Compound	Symmetry	Functional	Remark	Alloy formation enthalpy from the Pm-3m parent compounds Sr3NSb and Mg3NSb [meV atom⁻¹]
tetragonal MgSr5N2Sb2	I4/mmm	HSE06	doubtful: the cell and its end members may not have kept one structure	13.49